Calculated properties

We ran DFT-r2SCAN on Ni2Ga (Pnma) and found that its ΔEf is -0.33 eV per atom.
We ran DFT-r2SCAN on TaW3O9F3 (R3m) (spin-unpolarized) and found that its ΔEf is -2.66 eV per atom.
When Mg2VO3 (Immm) is calculated with r2SCAN+U, the ΔEf is -2.74 eV per atom.
We ran r2SCAN+rVV10 on CuGaSiP2S (P31) and found that its ΔEf is -0.46 eV per atom.
When ordered Sn0.75Ge0.25O (P4mm) is calculated with DFT-r2SCAN, the ΔEf is -1.28 eV per atom.
When LaSbSiO6 (P6322) is calculated with DFT-HSE06, the ΔEf is -2.56 eV per atom.
We ran DFT-r2SCAN on Ru2B3 (P63/mmc) and found that its ΔEf is -0.36 eV per atom.
We ran revTPSS on Fe3Zn (Pm-3m) and found that its ΔEf is 0.02 eV per atom.